{"formula": "amorphous InGaZnO4 cooled from the melt at 3 K/ps", "case": "O atom (bonded to 2 In and 2 Ga; 3.34 Å from the defect) at an O vacancy (charge 0; the missing O was bonded to 1 In, 1 Ga and 1 Zn; nearest metals Ga at 1.6 Å, Zn at 1.6 Å, In at 1.9 Å, Ga at 3.5 Å and Ga at 3.6 Å)", "xc": "r2SCAN", "remark": "not checked against measurements; a learned potential made the glass; with the core hole its sign may differ", "initial-state chemical shift of the O 1s binding energy from its mean in the defect-free film [eV]": 0.73, "initial-state oxygen 1s core-electron binding energy minus that of the same atom without the defect [eV]": 0.01}
{"formula": "dimerized silicon (100)-(2×1) whose dimers each carry one hydrogen atom and one OH group, the latter always on the same side of the row", "case": "reaction O-H* + O-Zr(C5H5)(NMe2)2* → (O)2Zr(C5H5)(NMe2)* + HNMe2 (later ligand exchange; following O-H* + ZrCp(NMe2)3 → O-Zr(C5H5)(NMe2)2* + HNMe2; the grafted Zr is bonded to one O of the surface), 1.18 nm² cell", "xc": "r2SCAN+rVV10", "remark": "this method missed its lab check on barriers; may be largely strain", "activation energy [eV]": 0.31, "reverse activation energy relative to the adsorbed products [eV]": 0.91, "effective activation barrier E_eff (maximum height of any state above any preceding state, desorption included) [eV]": 0.63}
{"formula": "amorphous Ta2O5 surface at a coverage of 4.7 OH per nm²", "case": "surface O atom (bonded to 2 Ta, and to Mo of the adsorbate; 2.9 Å below the adsorbate-free surface's top heavy atom) beside intact adsorbed MoO2Cl2, coverage 0.79 per nm²", "xc": "r2SCAN on r2SCAN+rVV10 geometries", "remark": "one small patch, and a learned potential made the glass; the surface is metastable, as it has a lower form", "initial-state Bader charge of O (no core hole) [e]": -1.22, "final-state Bader charge of O, including the core-hole charge [e]": -0.76}
{"formula": "α-quartz SiO2", "sg": "P3221", "case": "Tc on Si's site, net spin 1 μB at charge +2 and 2 μB at charge +1", "xc": "HSE06", "remark": "such values missed their lab check", "structural relaxation energy of the q = +2 state from the atomic positions of the q = +1 state [eV]": 1.10, "mean number of phonons emitted (Huang–Rhys factor) on relaxing in charge state +2 from the charge +1 geometry": 24, "effective phonon energy ħΩ in charge state +2, along the +2/+1 configuration coordinate [meV]": 37, "structural relaxation energy of the q = +1 state from the atomic positions of the q = +2 state [eV]": 1.22, "mean number of phonons emitted (Huang–Rhys factor) on relaxing in charge state +1 from the charge +2 geometry": 24, "effective phonon energy ħΩ in charge state +1, along the +2/+1 configuration coordinate [meV]": 41}
{"formula": "amorphous InZnO_x (In/Zn = 1/1)", "case": "O atom (neighbours Zn at 1.98 Å (which has 4 O), Zn at 2.10 Å (4 O), In at 2.20 Å (6 O), In at 2.31 Å (5 O)), defect-free, quenched sample 5, 1 eV broadening, energy scale calibrated to ZnO's measured peak", "xc": "r2SCAN with a full core hole", "remark": "such values missed their lab check; a learned potential made the glass", "leading-edge position of the O K-edge XAS at σ_abs = 0.25 Mb [eV]": 531.67, "spectral centroid Ec of the oxygen K-edge absorption in the range 528 to 548 eV [eV]": 538.17, "O K-edge NEXAFS peak position (1st of 3) [eV]": 533.4, "energy of the 2nd of 3 maxima in the oxygen K-edge X-ray absorption spectrum [eV]": 538.4, "photon energy at the 3rd of 3 O K-edge absorption maxima [eV]": 544.2}
{"formula": "cubic cobalt monosilicide", "sg": "P213, no. 198", "case": "He diffusing interstitially, under 1 bar of He, as if the solution stayed dilute and no compound formed", "xc": "RPBE + harmonic transition-state theory on rescaled r2SCAN geometries and vibrations", "remark": "not checked against measurements", "log10 permeability in atoms/(m·s) at 100 °C": -66.2, "log10 permeability in atoms/(m·s) at 400 °C": -29.7, "log10 permeability in atoms/(m·s) at 800 °C": -12.8}
{"formula": "cubic columbium", "sg": "Im-3m, no. 229", "case": "unsupported (110) film with a thickness of 1.17 nm, made, 5 atomic layers, with 6.4 F atoms/nm² adsorbed in an ordered layer on the top face", "xc": "RPBE on rescaled r2SCAN geometries", "DOS(EF) normalised by the number of atoms in the conductor [states/(eV atom)]": 1.41}
{"formula": "amorphous multicomponent oxide with In, Ga and Zn cations in a mole ratio of 2:3:1", "case": "H atom (neighbours Ga at 1.65 Å (which has 3 O), In at 2.07 Å (5 O); nearest O at 2.63 and 2.67 Å) at an O vacancy holding one H (charge +1; as H on metal; the missing O was bonded to 1 In, 2 Ga and 1 Zn; nearest metals Ga at 1.8 Å, Zn at 2.2 Å, In at 2.4 Å, Ga at 3.1 Å and Zn at 3.5 Å)", "xc": "HSE06 on r2SCAN geometries", "remark": "such values missed their lab check, which had only other elements; a learned potential made the glass; includes a lasting rearrangement of the glass", "NQCC C_Q for ²H [MHz]": 0.078, "quadrupolar asymmetry parameter ηQ": 0.05}
{"formula": "rhombohedral diantimony tritelluride", "sg": "R-3m, no. 166", "case": "substitutional Rh on the Sb site", "xc": "r2SCAN+rVV10", "nearest-neighbour distance dNN of Rh (neighbour: Te), charge 0 [Å]": 2.69, "Rh off-site displacement, q = 0 [Å]": 0.32}
{"formula": "β-Si3N4(0001) surface with 6.0 OH and 6.0 NH groups per nm²", "case": "C atom (in C11H24N3Zr; bonded to H, 2 C and Zr; one of 5 alike) of reacted ZrCp(NMe2)3 (turned into C11H24N3Zr (with H from the slab, on O)), coverage 0.67 per nm²", "xc": "r2SCAN+rVV10", "remark": "the surface is metastable, as it has a lower form; other products may be lower", "d(C–H) [Å]": 1.08, "minimum C–C bond length [Å]": 1.41, "maximum bond distance r_max(C–C) [Å]": 1.42, "d(C–Zr) [Å]": 2.52, "height above the topmost non-hydrogen atom of the adsorbate-free surface [Å]": 4.0}
{"formula": "4H-carborundum", "case": "defect pair of a Si vacancy defect and substitutional P on the Si site, on the hexagonal site of Si and the quasi-cubic site of Si, net spin 1 μB at charge -2 and 0 μB at charge -3", "xc": "HISS", "remark": "this method missed its lab check", "trap level Et − Ev (2−/3−) [eV]": 3.11, "trap depth Ec − Et (2−/3−) [eV]": 0.57}
{"formula": "Re_3/θ-TaN(0001):NH (1 ML, on the next N sites)", "case": "lowest flat-lying form", "xc": "PBEsol", "remark": "an idealized termination", "shortest Re-Re distance in the cluster [Å]": 2.22, "shortest interatomic distance to N in the surface [Å]": 1.99, "net Bader charge of the cluster [e]": 1.27, "μ_spin(cluster), Hirshfeld [Bohr magnetons]": 0.3, "cluster–substrate binding energy excluding the relaxation of the detached cluster (positive = bound) [eV]": 4.10}
{"formula": "hydroxylated α-phase Al2O3(0001) at 5.1 terminal plus 5.1 bridging OH per nm²", "case": "reaction O-H* + InMe3 → O-InMe2* + CH4 (first ligand exchange), 1.37 nm² cell", "xc": "r2SCAN+rVV10", "zero-point vibrational energy (ZPVE) correction to the barrier from the adsorbed state [eV]": -0.10, "ZPE(TS) − ZPE(separated reactants) [eV]": -0.03, "ΔE_ZPE for reactant adsorption before reaction [eV]": 0.07, "zero-point energy correction to the reaction energy (separated reactants to separated products) [eV]": 0.05}
{"formula": "manganese on Al sites in the NiAl(110) / Si-terminated 3C-SiC(111) coincidence interface", "case": "substituting on the most compressed Al site, one solute atom per 1.16 nm², matched at 10:14 surface cells, rotated by 10.9°, SiC strained by 1.4% and -0.6%", "xc": "r2SCAN", "remark": "not checked against measurements; an idealized interface, with no sites tried inside the SiC", "solute binding energy relative to a substitutional site in bulk NiAl, negative if bound [eV]": 0.05}
{"formula": "AlH(CH3) adsorbed on Al/Rh-terminated RhAl(110) precovered with 3.0 CH2CHCH2 per nm²", "case": "1.01 nm² cell", "xc": "rev-vdW-DF2", "net Bader charge of the adsorbate [e]": 0.78, "change in surface work function after adsorption [eV]": -0.17, "highest adsorbate normal-mode frequency (harmonic approximation) [cm⁻¹]": 3001}
{"formula": "H2O2 adsorbed on the hydroxylated (010) surface of β-Ga2O3 bearing 5.8 terminal OH/nm² and 5.8 bridging OH/nm²", "case": "coverage 0.73 per nm², intact", "xc": "r2SCAN+rVV10", "net Bader charge of the adsorbate [e]": -0.02, "vacuum level shift upon adsorption [eV]": 0.13}
{"formula": "inward diffusion of S at the Ru(10-10) surface", "case": "1.4 S atoms/nm², from its most stable site on the surface to that 2.15 to 4.3 Å deep", "xc": "BEEF-vdW on rescaled rev-vdW-DF2 geometries", "remark": "not checked against measurements; the saddle leads to a state with a displaced host atom", "Ea (overall, without ZPE) [eV]": 6.26}
{"formula": "cubic diamond (carbon)", "case": "substitutional Cr dopant, charge -1, 1 unpaired electron, no free-carrier scattering, 1e20 defects/cm³", "xc": "r2SCAN + T-matrix and Boltzmann transport", "remark": "this method missed its lab check on dopants that give free carriers; leaves out scattering by the defect's spin or reorientation; rough, as its electronic state depends on the k-points", "κL (300 K, defect mass perturbation only) [W m-1 K-1]": 698, "κ_lat at 300 K with the defect modeled as a pure force-constant perturbation [W m-1 K-1]": 795}
{"formula": "indium monophosphide", "case": "substitutional B on the P site, neutral, 2 unpaired electrons, 1e20 defects/cm³", "xc": "r2SCAN + T-matrix and Boltzmann transport", "remark": "this method missed its lab check; leaves out scattering by the defect's spin or reorientation; rough, as its electronic state depends on the k-points; sensitive to a small gap between the defect's levels", "LTC at 300 K with a 20 nm boundary MFP [W m-1 K-1]": 3.30, "LTC at 300 K with a 100 nm boundary MFP [W m-1 K-1]": 6.20, "LTC at 300 K with a 1000 nm boundary MFP [W m-1 K-1]": 10.1}
{"formula": "magnesium monoxide", "case": "defect pair of substitutional Sc on the Mg site and substitutional Ga on the Mg site, charge +1, spin 1/2, about C2v symmetry", "xc": "DD-PBE0 on HSE06 geometries", "remark": "this charge is never the stable one", "total gallium spin population [electrons]": 0.42, "total magnesium spin population [electrons]": 0.06, "total oxygen spin population [electrons]": 0.52, "total scandium spin population [electrons]": 0.00}
{"formula": "gas-phase ion-pair formation e⁻ + GeH(NMe2) → GeH⁻ + NMe2⁺ (rearranged) + e⁻", "xc": "r2SCAN-D4//ωB97X-D3(BJ)", "remark": "not checked against measurements", "0 K thermochemical threshold energy [eV]": 7.83}
{"formula": "aqueous conversion of [Zr(C4H5NO4)(OH)2(H2O)2] (distorted pentagonal bipyramidal, singlet, ligand bound by 1 amine N and 2 carboxyl O) to [Zr(C4H6NO4)(OH)3(H2O)2] (octahedral, singlet, ligand bound by 1 carboxyl O, protonated at amine N)", "case": "balanced by liquid water; ligand, in any protonation state: L-aspartate", "xc": "LC-ωPBE-D3(BJ)/SMD//B3LYP-D4 with no outer waters", "remark": "not checked against measurements", "ΔG⦵ at 25 °C [kJ mol⁻¹]": 19.1}
{"formula": "anatase titanium(IV) oxide", "sg": "I41/amd, no. 141", "case": "defect pair of substitutional Y on the Ti site and substitutional N on the O site, charge -1, spin 1/2, about C2v symmetry, nucleus: Ti with 5 O at 1.92 to 1.99 Å and 1 N at 1.97 Å, 1.97 Å from the atom with the most spin, mean of 2 alike", "xc": "HSE06", "remark": "this charge is never the stable one", "⁴⁷Ti isotropic hyperfine coupling constant [MHz]": 4.81, "⁴⁷Ti anisotropic hyperfine coupling b (A∥ = a + 2b) [MHz]": -0.32, "CQ(⁴⁷Ti) [MHz]": -9.00, "electric field gradient asymmetry parameter": 0.81, "spin-up minus spin-down electron count in the atom's Voronoi cell [electrons]": -0.022, "integrated s spin density inside the atomic PAW sphere [electrons]": -0.002}
{"formula": "amorphous InZnO_x (In/Zn = 5/1)", "case": "O atom (of a hydroxyl; neighbours In at 2.24 Å (which has 6 O), In at 2.27 Å (6 O), In at 2.33 Å (6 O); H at 1.007 Å; 1.01 Å from the defect) at interstitial H (charge +1; as a hydroxyl; nearest metals Zn at 2.2 Å, In at 2.5 Å, In at 2.5 Å, Zn at 2.7 Å and In at 2.8 Å), 1 eV broadening, energy scale calibrated to ZnO's measured peak", "xc": "LAK with a full core hole on r2SCAN geometries", "remark": "such values missed their lab check; a learned potential made the glass", "leading-edge position of the O K-edge XAS at σ_abs = 0.25 Mb [eV]": 533.27, "spectral centroid Ec of the oxygen K-edge absorption in the range 528 to 548 eV [eV]": 539.01, "O K-edge NEXAFS peak position (1st of 3) [eV]": 535.2, "energy of the 2nd of 3 maxima in the oxygen K-edge X-ray absorption spectrum [eV]": 537.6, "photon energy at the 3rd of 3 O K-edge absorption maxima [eV]": 539.7}